Calculated properties

Task: estimate the r²SCAN+SOC result for Ba_{Sr} (20-fold site) in rhombohedral In2Pd7Sr3 in R-3m, No. 166 (substituted fraction x = 1/12) (remark: doubtful: it includes the strain energy of another functional's geometry).
Answer: substitution energy 0.2 eV